formula & space group & theory & net spin moment [μB/atom] \\
\hline
Mo$_2$V$_6$Ta & C2/m, no. 12 & r²SCAN & 0.16 \\